DFT results

According to Boltzmann transport at a constant relaxation time (r2SCAN's bands fitted to HSE06's, with spin-orbit coupling), SrLa₂O₄ in Fd3̄m (temperature: 900, bands: hse06, doping: 21) has an n-type Seebeck coefficient S (CRTA, n = 10²¹ cm⁻³, T = 900 K) of -112 μV/K, an electron transport effective mass at 900 K and a carrier density of 10²¹ cm⁻³ of 0.80 m_0, an electron complexity factor at 900 K and n = 10²¹ cm⁻³ of 2.2, a maximum n-type power factor at 900 K (τ = 10 fs) of 43.7 μW/(cm K²), a maximum n-type power factor along the best axis at 900 K (τ = 10 fs) of 43.7 μW/(cm K²) and a ratio of the maximum n-type power factor along the best axis to the worst-axis power factor at the same carrier concentration and 900 K of 1.0.